DFT results

hexagonal 2H-WSe2 (P63/mmc) with Se sites 1% occupied by Te (3.2×10²⁰ dopants/cm³), layered bulk, neutral dopants in a periodic supercell, undoped r2SCAN+rVV10 lattice parameters, without SOC; TASK on r2SCAN+rVV10 geometries (remark: not checked against measurements); band velocity relative to the undoped band's (corrected for the array's band folding, conduction band, at the level that one electron per dopant would reach): 1.01; spectral weight kept by the unfolded band (conduction band, at the level that one electron per dopant would reach): 99 %; share of the band on Te (conduction band, at the level that one electron per dopant would reach): 0.6 %; share of the band on the replaced atom before doping (conduction band, at the level that one electron per dopant would reach): 0.4 %
single F atom inserted into amorphous Ti47N33O20, single supercell, highest TS on the easiest percolation path, d(Ti) = 1.94, 1.97, 2.01 Å, w/o ZPE; PBEsol on rescaled r2SCAN geometries (remark: not checked against measurements; the glass itself settled at a site, which makes this unsure; the glass itself settled at a saddle, which makes this unsure; a most stable site has a host atom moved to another place, and a lower one may have been missed; for H in metallic glasses such barriers are mostly above the measured ones; a learned potential made the glass); activation energy of diffusion: 3.17 eV
half-reaction [TiF5(H2O)]⁻(aq) + e⁻ ⇌ [TiF5(H2O)]²⁻(aq); ωB97M-V/C-PCM//B3LYP-D4 with no outer waters and a literature proton hydration energy (remark: the same calculation in ωB97M-V/SMD missed its lab check); standard reduction potential vs SHE: -0.98 V
cubic Y2O3, Si–Hf complex (Si_Y–Hf_Y), most stable geometry for each charge state; hybrid DFT (HSE06) (remark: the supercell may bias an open shell's anisotropy; not checked against measurements); change in formation energy at a hydrostatic volume change of -1.5% (charge -1, Fermi level at the valence band top): -16 meV; change in formation energy at a hydrostatic volume change of +1.5% (charge -1, Fermi level at the valence band top): 6 meV; change in formation energy at -2% biaxial strain in the (001) plane in the most favourable orientation (charge -1, Fermi level at the valence band top): -224 meV; change in formation energy at +2% biaxial strain in the (001) plane in the most favourable orientation (charge -1, Fermi level at the valence band top): -212 meV; change in formation energy at -1% strain under uniaxial stress along [110] in the most favourable orientation (charge -1, Fermi level at the valence band top): -107 meV; change in formation energy at +1% strain under uniaxial stress along [110] in the most favourable orientation (charge -1, Fermi level at the valence band top): -54 meV